Computed values

When a Σ7(123) grain boundary in Co, second form, with S in hole 1 and B in hole 2 is calculated with PET-OMATPES (a learned potential), the segregation energy per defect is -2.11 eV, the boundary energy is -1.38 J/m² and the excess volume is 0.668 Å.
When the Σ13(134) Ir grain boundary co-doped with H in interstitial positions 2 and 3, S on the open Ir site and Si on the tight Ir site is calculated with PET-MAD (a learned potential, grain ang: 15, relaxed ang: 11), the segregation energy per defect is -0.764 eV, the boundary energy is 0.4 J/m² and the excess volume is 1.19 Å.